C14H18O2 (space group P-1) by r2SCAN+rVV10 → E above hull 159 meV atom⁻¹, E_coh 4.74 eV per atom, mass per unit volume 1.31 g cm⁻³
tetragonal ZnHfN₂ (space group No. 122) by r²SCAN → magnitude of e²qQ/h at the Hf site 595 MHz, highest nuclear quadrupole resonance frequency of hafnium 127 MHz, main component V_zz of the EFG tensor at N -3.20 ×10²¹ V/m², asymmetry parameter η of the N EFG tensor 0.69, magnitude of e²qQ/h at the N site 1.58 MHz, highest nuclear quadrupole resonance frequency of nitrogen 1.46 MHz
triclinic Bi₂FePd₃O₈ (space group No. 2) by r2SCAN+U → local magnetic moment on Fe 3.93 Bohr magnetons
tetragonal Ir₂HfAl (space group No. 139) by r²SCAN → shortest Ir–Al distance 2.74 Å, shortest Ir–Hf distance 2.74 Å
tetragonal MgNi₄Al₈ (space group No. 139) by r²SCAN → formation enthalpy -0.46 eV per atom
CsMgVO4 (space group P21/m) by HSE06 → calculated minimum vertical gap between the valence and conduction bands 5.24 eV, calculated E_g (with SOC) 5.22 eV
monoclinic YbBrCl₂ (space group No. 12) by r2SCAN+rVV10 → magnitude of e²qQ/h at the Cl site 9.54 MHz, highest nuclear quadrupole resonance frequency of chlorine 4.78 MHz
tetragonal Ca₂Rh₅Ga₂Ge (space group No. 127) by r²SCAN → main component V_zz of the EFG tensor at Ca 3.45 ×10²¹ V/m², asymmetry parameter η of the Ca EFG tensor 0.95, magnitude of e²qQ/h at the Ca site 3.41 MHz, highest nuclear quadrupole resonance frequency of calcium 0.658 MHz, main component V_zz of the EFG tensor at Ga 1.01 ×10²¹ V/m², asymmetry parameter η of the Ga EFG tensor 0.17
monoclinic Pd₅CuGe (space group No. 15) by r²SCAN → Ge 4p orbital occupancy per atom 2.6, occupied Ge 4p band centre relative to E_F -4.49 eV
trigonal Ca₂EuBi₂ (space group No. 164) by r2SCAN+U → Weiss temperature -5.7 K
NbBi2 (space group I4/mcm) by r2SCAN+rVV10 → interband part of Im ε(ω) at a photon energy of 0.5 eV 69, interband part of Im ε(ω) at a photon energy of 0.75 eV 42, interband part of Im ε(ω) at a photon energy of 1 eV 40, interband part of Im ε(ω) at a photon energy of 1.25 eV 34, interband part of Im ε(ω) at a photon energy of 1.5 eV 27, interband part of Im ε(ω) at a photon energy of 2 eV 24
tetragonal Au₄Sn₂GeBi (space group No. 139) by r²SCAN → shortest Au–Ge distance 2.61 Å, shortest Au–Sn distance 2.81 Å, shortest Au–Bi distance 2.85 Å